Computed values

compound & space group & functional & volume [Å³ per atom] \\
\hline
Fe$_{4}$PdNi$_{5}$ & Pmmm & r²SCAN & 11.5 \\
LuB$_{2}$C & Pbam & PET-MAD-S 1.6 (machine-learned potential) & 10.2 \\